Simulation summary

SnSrHf2O6 [Amm2, No. 38] by r²SCAN → lattice constant a 8.196 Å, lattice constant b 5.804 Å, lattice constant c 5.892 Å, density 7.812 g/cm³, mean distance to the nearest neighbour 2.104 Å
Cu7Ni [Fm-3m, No. 225], ε_biax = -2.4% in the (001) plane by PET-OMat-S (machine-learned potential) → volume 11.4 Å³ per atom